Calculated properties

We ran a calculation of effective masses (r2SCAN on HSE06's structure, without spin-orbit coupling) on TlAgS (Pnma) and found that its mean hole mass is 0.79 mₑ, its density-of-states mass of the electrons is 0.61 mₑ, its electron mass in the lightest direction is 0.22 mₑ, its electron mass in the heaviest direction is 0.84 mₑ, its electrons' distance to the next band at their edge is 0.75 eV and its density-of-states mass of the holes is 1.21 mₑ.

When KHg₂ (Imma) is calculated with r2SCAN meta-GGA, the net moment is 0.00 μB/atom.